Calculated properties

Crystal; Space group; Method; Remark; Result
vanadium iron carbide (V₅FeC₂); Pmn2₁, #31; SevenNet-0 (machine-learned potential); -; "shear sound speed (polycrystalline) 2.956 km s⁻¹; ΘD (elastic) 451.8 K"
BeZnGe₂As₄; I4̄2m, #121; hybrid DFT (HSE06); doubtful: it includes the strain energy of another functional's geometry; enthalpy of formation -0.23 eV/atom